Computed values

## Pt3S2Te4 (space group R3)
PET-OMat-S (machine-learned potential) results
elastic modulus C44: 19.97 GPa
maximum zone-centre vibrational frequency of the computational cell: 246.0 cm⁻¹
isotropic Poisson ratio (VRH): 0.254
longitudinal sound velocity vl (polycrystalline): 2.915 km/s
vt (polycrystal): 1.673 km/s
elastic-constant Debye temperature TD: 192.0 K

## AsGaILi (space group R3m)
MACE-MPA-0 (machine-learned potential) results
elastic modulus C44: 10.60 GPa